Simulation summary

IrCoAl2 in P4/mmm, +2.4% uniaxial strain along [100] by LDA => N(E) within ~0.2 eV of EF 0.367 states/eV per atom, average electron speed at the Fermi level 3.516 10⁵ m/s, largest local spin magnetic moment μ_spin 0.000 μB
rutile-type PdF2 in P42/mnm, on the lattice of CrF2 by PBE => N(E) within ~0.2 eV of EF 0.786 states/eV per atom